[DFT-r2SCAN] GeSnSTe in P4/mmm: heat of formation = -0.04 eV per atom
[r²SCAN+rVV10] MoSnO2 in P3m1: heat of formation = -1.28 eV per atom
[DFT (LDA)] Y2GeBr2 in P-3m1: heat of formation = -1.71 eV per atom
[optPBE-vdW] TaTiNbMo5 in I4mm: heat of formation = -0.13 eV per atom
[WC] Ca2LaNbO6 in C2/m (remark: doubtful: it includes the strain energy of another functional's geometry): heat of formation = -3.08 eV per atom
[MACE-MPA-0 (machine-learned potential)] Ca5CrSe6 in C2/m: heat of formation = -1.71 eV per atom
[DFT-HSE06] SrIn in Pm-3m: heat of formation = -0.47 eV per atom
[DFT-r2SCAN] Cs2CrF5 in P4/mmm: heat of formation = -3.14 eV per atom
[PET-OMat-S (machine-learned potential)] H4MnNBr3 in P6_3 (remark: not the ground state): heat of formation = -0.75 eV per atom
[DFT-r2SCAN] Rh5Al3 in Cmmm: heat of formation = -0.79 eV per atom
[DFT-PBEsol] InB3P4 in P-4m2: heat of formation = -0.12 eV per atom
[DFT-PBEsol] TlInCdGeS4 in I222: heat of formation = -0.42 eV per atom
[DFT (LDA)] CO2 in P4_2/mnm, initial space group P42/mnm (remark: doubtful: it includes the strain energy of another functional's geometry): heat of formation = -1.41 eV per atom
[r²SCAN+rVV10] BaPbCoGe2 in I4mm: heat of formation = -0.25 eV per atom
[PET-OMat-S (machine-learned potential)] ZrMoVN3 in Imm2: heat of formation = -0.82 eV per atom
[PET-OMat-S (machine-learned potential)] Y3PdCd2 in P4/mmm: heat of formation = -0.54 eV per atom